crystal & symmetry & functional & photon energy at which the direct absorption coefficient reaches 1 μm⁻¹ [eV] & calculated E_onset − Eg [eV] & photon energy at which the direct absorption coefficient reaches 10 μm⁻¹ [eV] & linear absorption coefficient (direct transitions, 589 nm) [per μm] & photovoltaic efficiency limit of a 0.5 μm film from direct optical transitions [%] \\
\hline
SrPb3F8 & I4/mmm & r2SCAN shifted to the HSE06 gap + SOC & 5.78 & 0.23 & 5.91 & 0.00 & 0.0 \\
Rb3Sr2PuO6 & C2/m, no. 12 & r2SCAN shifted to the HSE06 gap & 3.87 & 0.77 & 5.18 & 0.00 & 0.3 \\